{"compound": "GaN(101̄0) whose top Ga and N atoms each bear one F and one H respectively, after adsorbing 4.1 HF per nm²", "system": "reaction HF(g) → HF(surface, split or whole), 0.99 nm² cell", "method": "RPBE//r2SCAN+rVV10", "remark": "not checked against measurements; a rebuilt layer, which a real surface needn't reach", "mean reaction energy (from zero up to this coverage) [eV]": -0.28, "mean reaction energy (from 2.0 per nm² up to this coverage) [eV]": -0.37}
{"compound": "monoclinic ZrO2", "space_group": "P21/c", "system": "Au on Zr's site, net spin 0 μB at charge +1 and 1 μB at charge 0", "method": "HSE06", "remark": "one charge is never the lowest (negative U); the carrier changes its orbital on the way; one vibration describes it poorly; the host also self-traps holes; from an extrapolated curve; such barriers missed their lab check, and real ones can be far lower", "Marcus capture barrier (hole capture at charge 0) [eV]": 0.14}
{"compound": "ZrB₂", "space_group": "P6/mmm, hexagonal", "system": "Si at an interstitial site", "method": "RPBE on r2SCAN geometries", "remark": "not checked against measurements; may not be converged with the cell's size; it pushes an atom of B off its site", "solution energy (against bulk Si) [eV]": 7.12}
{"compound": "bulk solid LaCl₃", "space_group": "P63/m", "system": "etch reaction LaCl3(s) + 2 Htfac(g) → LaCl(tfac)2(g) + 2 HCl(g) (tfac = trifluoroacetylacetonate)", "method": "HSE06-D3(BJ)//r2SCAN+rVV10", "remark": "only r2SCAN+rVV10 has a lab check's verdict", "overall reaction energy per atom removed [eV]": 2.79}
{"compound": "nitrided SiO₂/4H-SiC(112̄0)", "system": "O atom (bonded to 2 Si at 1.64 Å with an angle of 123°; 5.3 Å from the defect's centre; 3.8 Å into the amorphous SiO2 from the interface) at interstitial H (charge +1; at the interface) in a stack", "method": "HSE06 ΔSCF", "remark": "atoms' shifts narrowly missed their lab check; one small model of the interface", "core-level O 1s binding-energy shift (relative to the same atom without the defect) [eV]": 0.36}
{"compound": "SiH₃N(CH₃)₂(ads) → SiH₂N(CH₃)₂(ads) + H(ads) on Si-terminated RhSi(011), MnP structure with axes b < a < c, at an F precoverage of 10.1 nm⁻²", "system": "1.58 nm² cell", "method": "rev-vdW-DF2", "remark": "this method missed its lab check on clean surfaces' barriers; the layer has a lower arrangement that the search missed; the surface itself rearranges; counts from the reactant's rearranged layer; may include a further rebuilding of the surface; any barrier to entering the layer is left out", "energy of the transition state relative to the gas-phase reactant [eV]": -0.79}
{"compound": "amorphous multicomponent oxide with In, Ga and Zn cations in a mole ratio of 3:1:1", "system": "Zn atom (with a share of the trapped electrons; neighbours O at 1.98, 2.02 and 2.06 Å; nearest metal In at 2.55 Å; 1.66 Å from the defect) at an O vacancy holding one H (charge -1; as H on metal; the missing O was bonded to 2 In and 2 Zn; nearest metals Zn at 1.7 Å, In at 1.9 Å, Zn at 2.2 Å, In at 2.4 Å and Zn at 3.3 Å)", "method": "LAK ΔSCF on r2SCAN geometries", "remark": "not checked against measurements; a learned potential made the glass; it may ionize in a larger cell; metals trap two of the electrons, and in HSE06 such forms are almost never as stable as charge +1; without the cell's charged background, about 0.2 eV higher per unit of positive charge", "core-level Zn 2p binding-energy shift (relative to its element's mean in the defect-free film) [eV]": -0.17}
{"compound": "the gas-phase protolysis WH2Cp2 + CH3SH → WH(CH3S)Cp2 + H2", "method": "ωB97X-D3(BJ)", "reaction entropy at 298 K and 1 bar [J/(mol K)]": -52.9, "zero-point contribution to the reaction enthalpy [kJ/mol]": -10.9}
{"compound": "slab model of the orthorhombic Pbcn HfO₂ (101) surface (free-standing, 8 cation layers)", "system": "indexed on a 4.9 × 5.7 × 5.2 Å cell, with 2 H2O taken up on each face per 41 Å² cell", "method": "one-shot HSE06 on r2SCAN+rVV10 orbitals and geometries", "remark": "this method missed its lab check; sensitive to the arrangement of H; the k-mesh can miss a band edge", "ionisation energy (from the bulk band edge, mean of both faces) [eV]": 7.85}
{"compound": "hydroxylated (0001) surface of α-Al₂O₃ at a bridging OH coverage of 15.3 nm⁻²", "system": "band of the O-H stretch of hydrogen-bonded OH bonded to two Al (the 4th highest in wavenumber of 4 such; one mode per cell) at the reacting site after the step O-H* + (O)2HfCl2* → (O)3HfCl* + HCl (earlier: HfCl4 binds at O-H and loses Cl as HCl, then the grafted group loses Cl as HCl to another O-H), 1.4 nm² cell", "method": "r2SCAN+rVV10", "remark": "not checked against measurements; the product may have lower forms", "infrared intensity (per cell, field normal to the surface) [km/mol]": 0.1}
{"compound": "6L MoS₂ with layer sequence AbA–BcB–CaC–BcB–AbA–BcB (bottom to top)", "system": "sites lettered from the bottom, anions in capitals", "method": "LDA", "remark": "not checked against measurements", "spacing between the facing atomic planes of layers 1 and 2 (from the bottom) [Å]": 2.889, "spacing between the facing atomic planes of layers 2 and 3 (from the bottom) [Å]": 2.894, "spacing between the facing atomic planes of layers 3 and 4 (from the bottom) [Å]": 2.895, "spacing between the facing atomic planes of layers 4 and 5 (from the bottom) [Å]": 2.896, "spacing between the facing atomic planes of layers 5 and 6 (from the bottom) [Å]": 2.892}
{"compound": "Ni₃Si", "space_group": "Pm3̄m, cubic", "system": "Pt at an interstitial site", "method": "optB86b-vdW on r2SCAN geometries", "remark": "not checked against measurements; it pushes an atom of Ni off its site", "solution energy (against bulk Pt) [eV]": 3.31}